Σ17 (334)[1-10] symmetric tilt grain boundary in bcc Mo / r2SCAN / shortest Mo–Mo interatomic distance: 2.43 Å